[DFT (r2SCAN)] ZrCuSiAs-type MnLaAsO (P4/nmm, No. 129): calculated band gap E_g = 1.02 eV [experiment: band gap 1.0 eV (approximate)]
[DFT (r2SCAN)] Y3Co3Ga8 (Immm): calculated band gap E_g = 0.00 eV
[hybrid DFT (HSE06)] Cu2CdGeTe2Se2 (Fmm2): calculated band gap E_g = 0.58 eV
[DFT (r2SCAN)] As16S17 (P1): calculated band gap E_g = 2.16 eV
[hybrid DFT (HSE06)] BeZn₃Se₄ (P4̄3m, No. 215): calculated band gap E_g = 3.05 eV
[DFT (r2SCAN)] PdNi₇ (Fm3̄m, No. 225): calculated band gap E_g = 0.00 eV
[hybrid DFT (HSE06)] Sc2(SeO3)3 (P63/m): calculated band gap E_g = 5.71 eV
[hybrid DFT (HSE06)] K2B2S7 (C2/c): calculated band gap E_g = 3.73 eV
[hybrid DFT (HSE06)] ZnCuAgGeTe₄ (I4̄, No. 82): calculated band gap E_g = 0.94 eV
[r²SCAN+rVV10] In₅P₃S₃ (Pmm2, No. 25): calculated band gap E_g = 1.14 eV
[DFT (r2SCAN)] ditantalum silicide (I4/mcm, No. 140), nonmagnetic calculation: calculated band gap E_g = 0.00 eV [experiment: Ta2Si (I4/mcm): band gap 0 eV (metallic, no gap)]
[DFT (r2SCAN)] Sn₂Cu₂Sr (I4/mmm, No. 139): calculated band gap E_g = 0.00 eV